Computed values

With hybrid DFT (HSE06), we obtain for Be4TeO7 in F-43m a calculated least direct gap of 3.53 eV. With rev-vdW-DF2, we obtain for ScAl2CON in R-3m a volume of 11.2 Å³ per atom. Calculations on Cu2MgGeSe4 in I-42m with DFT (r2SCAN) yield a volume of 22.6 Å³ per atom. With DFT (r2SCAN), we obtain for CoPd5 in C2/m a volume of 14.5 Å³ per atom. Calculations on the (1-10) facet of alpha-PbBiVO5 with DFT (r2SCAN) yield a surface energy of 0.28 J/m². Calculations on YAsS in Pnma with r2SCAN+rVV10 yield a bulk modulus of 90 GPa. Calculations on Ba2PbTeO6 in C2/m with DD-r2SCANH with spin-orbit coupling yield a calculated band gap of 3.70 eV. Calculations on the (130) facet of Ca2Cd5 in Ibam with DFT (r2SCAN) (remark: perhaps lowered by a distortion) yield a surface energy of 0.60 J/m². With Boltzmann equation in the hybrid HSE06, we obtain for BaCu2O3 in Cmmm (temperature: 300) (remark: without scattering by spins) a mean lattice thermal conductivity at 300 K by the Boltzmann equation in HSE06 of 6.00 W/(m K), a lattice thermal conductivity in its worst direction at 300 K by the Boltzmann equation in HSE06 of 3.27 W/(m K) and a ratio of the best direction's lattice thermal conductivity to the worst's at 300 K by the Boltzmann equation in HSE06 of 2.38. With r2SCAN+rVV10, we obtain for As2SeS2 in P2_1/c a bulk modulus of 20 GPa. With Boltzmann equation in r2SCAN+rVV10, with Sc's mass set to 300, we obtain for Sc4C3 in I-43d (temperature: 300, mass of: Sc, mass: 300.0) a mean lattice thermal conductivity at 300 K by the Boltzmann equation in r2SCAN, with one element's mass changed of 9.63 W/(m K), a lattice thermal conductivity in its best direction at 300 K by the Boltzmann equation in r2SCAN, with one element's mass changed of 9.63 W/(m K), a lattice thermal conductivity in its worst direction at 300 K by the Boltzmann equation in r2SCAN, with one element's mass changed of 9.63 W/(m K), a ratio of the best direction's lattice thermal conductivity to the worst's at 300 K by the Boltzmann equation in r2SCAN, with one element's mass changed of 1.00, a mean lattice thermal conductivity with one isotope of each element at 300 K by the Boltzmann equation in r2SCAN, with one element's mass changed of 9.68 W/(m K) and a mean width of the phonons, as a share of their frequency, at 300 K by the Boltzmann equation in r2SCAN, with one element's mass changed of 1.03 %. Calculations on Li3La5Ti6Nb2O26 in P2 with r2SCANh, of the electrons alone, at long wavelengths yield a birefringence of 0.093 and a refractive index of 2.172. Calculations on the (101) facet of CoAl6 in Cmcm (ISPIN = 1) with DFT (r2SCAN) yield a work function of 4.29 eV. Calculations on the (110) facet of LaPdSi2 in Cmcm with DFT (r2SCAN) yield a surface energy of 1.26 J/m². With r2SCANh, we obtain for GaAl2P3 in Cc an electronic permittivity of 7.65, a lowest optical vibration at Γ of 98 cm⁻¹ and a highest vibration at Γ, with the longitudinal shift of 490 cm⁻¹. Calculations on β-LiAl in Fd-3m with DFT (r2SCAN) yield a spin polarisation of the current, negative for the minority spin of 0.00 %, a lowest plasma frequency of any direction of 2.64 eV, a highest plasma frequency of any direction of 2.64 eV, a resistivity times mean free path of 41.5 10⁻¹⁶ Ω m², a resistivity times mean free path, along the best axis of 41.5 10⁻¹⁶ Ω m² and a resistivity times mean free path, along the worst axis of 41.5 10⁻¹⁶ Ω m². Calculations on Hf2Zr2N3 in C2/m with the Boltzmann equation for a metal (on r2SCAN's electron-phonon coupling, with PBEsol's spin-orbit correction) yield a mean free path of electrons at 300 K in r2SCAN, with any correction for spin-orbit coupling of 5.0 nm, a phonon-limited resistivity at 300 K in r2SCAN, with any correction for spin-orbit coupling of 33.37 μΩ cm, a resistivity at 300 K of a square wire 8 nm wide in r2SCAN, with any correction for spin-orbit coupling of 38.2 μΩ cm, a Drude lifetime of the electrons at 300 K in r2SCAN, with any correction for spin-orbit coupling of 8.9 fs, a ratio of the highest to the lowest resistivity by direction of 1.62 and a phonon-limited resistivity at 300 K along the best direction of 25.68 μΩ cm. With DFT (r2SCAN), we obtain for YCoGa3Ge in I4mm a ratio of the second-greatest to the greatest of the three principal plasma energies of 1, a share of sunlight that a flat surface absorbs of 43 %, a transmittance of daylight through a film 10 nm thick of 19 %, a plasmonic quality −ε1/ε2 at 633 nm of 0.00, a reflectance at 633 nm of 55 % and a contrast of the reflectance between polarisations at 633 nm of 13 points. With DFT (r2SCAN), we obtain for stannite Cu2CdSiTe4 in I-42m (gap: own, wavelength: 1550, thickness: 500) a calculated height of the onset of absorption above the band gap of 0.04 eV, a calculated Kane energy of the transition across the least direct gap of 6.31 eV, a refractive index at 1550 nm of 3.16 and a birefringence at 1550 nm of 0.104. With hybrid DFT (HSE06), we obtain for CuInSnS4 in Imma (temperature: 300) a lattice thermal conductivity in its best direction at 300 K by the Boltzmann equation in HSE06 of 3.01 W/(m K), a mean lattice thermal conductivity with one isotope of each element at 300 K by the Boltzmann equation in HSE06 of 2.56 W/(m K), a share of the heat-carrying phonons' scattering that is by four-phonon collisions at 300 K by the Boltzmann equation in HSE06 of 11.4 %, a free path beyond which half of the heat is carried at 300 K by the Boltzmann equation in HSE06 of 46.2 nm, a lattice thermal conductivity along a at 300 K by the Boltzmann equation in HSE06 of 2.04 W/(m K) and a lattice thermal conductivity along b at 300 K by the Boltzmann equation in HSE06 of 3.01 W/(m K). Calculations on Hf2ZnN in P6_3/mmc with DFT (r2SCAN) yield a density of 11.69 g/cm³, an energy above competing phases of 93 meV/atom and a states at Fermi level of 0.37 per eV per atom. With r2SCAN+rVV10, we obtain for YMoN3 in C2/c a volume of 14.3 Å³ per atom. Calculations on PdAs3 in Im-3 with anisotropic Eliashberg theory in r2SCAN yield a superconducting temperature by anisotropic Eliashberg theory in r2SCAN, with any correction for spin-orbit coupling of 4.5 K. With r2SCAN+rVV10, we obtain for NaErTi2O6 in Pmn2_1 a static permittivity of 75.9. With DFT (r2SCAN), we obtain for Mg2VRh5B2 in P4/mbm a density of 8.31 g/cm³, an energy above competing phases of 4 meV/atom, a cohesive energy of 5.35 eV/atom and a states at Fermi level of 0.27 per eV per atom. Calculations on NaDyCl4 in P-1 with r2SCAN+rVV10 (remark: 4f levels left out) yield a calculated band gap of 5.01 eV. With r2SCANh, we obtain for Ba2Sn3O8 in C2/m an electronic permittivity of 3.40, a lowest optical vibration at Γ of 95 cm⁻¹ and a highest vibration at Γ, with the longitudinal shift of 647 cm⁻¹. Calculations on ordered Sr0.75Ca0.25O in Pm-3m with r2SCANh yield a static permittivity of 32.6. Calculations on TaMo2O6 in P4_2/mnm with DFT (r2SCAN) yield a bulk modulus of 233 GPa. With DFT (r2SCAN), we obtain for FeIr4Al5 in P4/mmm a net moment of 0.00 μB per atom. With DFT (r2SCAN), we obtain for the (011) facet of Cs2S2 in Immm an ionization potential of 2.95 eV. Calculations on CsSbTeO6 in Imma with DD-RSH-CAM with spin-orbit coupling yield a calculated excess of the least direct gap over the band gap by DD-RSH-CAM of 0.30 eV.